AuHf7O16 (P1) by DFT (r2SCAN) → volume per atom 11.2 Å^3/atom
Sc5O2 (No. 15) by DFT-LDA → volume per atom 15.6 Å^3/atom
ZrTi3As2 (I4mm) by DFT (r2SCAN) → volume per atom 16.9 Å^3/atom
Tl5BiTe4 (No. 12) by DFT (r2SCAN) → volume per atom 36.8 Å^3/atom